Computed values

compound & symmetry & system & functional & remark & isotropic ⁶⁹Ga hyperfine coupling a [MHz] & axial ⁶⁹Ga hyperfine coupling b (A∥ = a + 2b) [MHz] \\
\hline
wurtzite GaN & P63mc & In on Ga's site next to Mg on Ga's site, charge 0, spin 1/2, about C1 symmetry, nucleus: Ga with 4 N at 1.91 to 1.96 Å, 1.91 Å from the atom with the most spin, the 2nd highest in isotropic coupling's size of 3 such & r²SCAN on HSE06 geometries & may not be the lowest state of this charge; the cell is far too small for this state; sensitive to the k-mesh; the isotropic part lacks core polarization; in a test radical the isotropic part was over 25% off the all-electron value & -29.5 & 1.00 \\